TaNb2Si6 (001) surface (C222, #21), d_slab = 19.7 Å by DFT-PBEsol → E_vac − EF 4.15 eV
LiSrP (Pnma, #62) by PET-OMAD-S (machine-learned potential) → bulk elastic modulus 42 GPa
HfSn4S9Se, two-dimensional crystal by MVS → valence band maximum below the vacuum level 6.85 eV
Ti6PtTe2 (P-62m, #189), neutral Ti vacancy defect (11-fold site), 27-atom host supercell by DFT-r2SCAN → average DOS within approximately ±0.4 eV of the Fermi level 0.817 states/eV per atom
ScZrN2 (R-3m), (10-10) surface, 9.2 Å film by r2SCAN+SOC (remark: doubtful: it includes the strain energy of another functional's geometry) → specific surface energy 3.02 J m⁻²
K2LiRhF6 (Fm-3m, #225) by DFT-HSE06 (remark: doubtful) → mh* (harmonic average over directions) 4.957 m₀
MgTiZn2 (110) surface (Fm-3m, #225), d_slab = 8.9 Å by DFT (LDA) (remark: doubtful) → average DOS within approximately ±0.2 eV of the Fermi level 0.828 states/eV per atom
CaMgGe (100) surface (P4/nmm, #129), d_slab = 13.1 Å by DFT-PBEsol (remark: doubtful: the gap is so narrow that the bands may be crossed or inverted) → calculated direct gap Eg,dir 0.084 eV
CaPt4Ag (F-43m, #216), neutral Ag antisite on the Pt site, 24-atom cell, μi = μi(pure element) by PET-OMat-S (machine-learned potential) → ΔEf 0.63 eV
Fr2NaInBr6 (Fm-3m), neutral Fr interstitial, 30-atom cell by DFT-HSE06 → calculated maximum gap around the Fermi energy 2.568 eV, calculated ε(lowest unoccupied) − ε(highest occupied) 0.000 eV
tetragonal strontium hafnium oxide, Re replacing Hf, 1-in-8 replacement by DFT-r2SCAN (remark: doubtful) → calculated maximum gap around the Fermi energy 1.990 eV; vs experimental value: undoped SrHfO3 (cubic perovskite, Pm-3m): band gap 6.1 eV
K2Sn2S5 (C2/c, #15), Se replacing S (site 1 of 3), 1-in-20 replacement by DFT-r2SCAN → substitution energy 0.06 eV